crystal	symmetry	case	theory	remark	V/N [Å^3/atom]
NaLaMn2O6	P4/mmm	under uniaxial strain of +1.6% in the [110] direction	MACE-MPA-0 (machine-learned potential)	not the ground state	11.6
ordered PtSi0.25Ge0.75	Pm	-3.6% equibiaxial strain in (001)	PET-OMat-S (machine-learned potential)	-	18.0
Ni3TeO6-type ScMn2SbO6	-	-	GGA-PBE	not the ground state	11.9
ordered ZrS1.5Se0.5	P-3m1	-	GFN1-xTB (tight binding)	doubtful: it relaxed to a cell whose proportions differ from the given one's by over 8%	21.8
SnWO5	Amm2	+2% biaxial strain in the (010) plane	GGA-PBEsol	-	14.4
Zr4CoHg	I422	-	GGA-PBEsol	-	19.6
BaSrZrTiO6	P42/m	-	SevenNet-0+D3(BJ) (machine-learned potential)	-	13.6
GaAlP2	Pmc21	+2.4% uniaxial strain along [001]	SevenNet-l3i5 (machine-learned potential)	-	21.2